Simulation summary

| Compound | Symmetry | Case | Method | Cell volume per atom [Å3/atom] |
|---|---|---|---|---|
| Al$_3$Hf$_4$In$_3$Os$_2$ | P-3m1, no. 164 | superlattice with 2/2 periodicity | r²SCAN | 18.3 |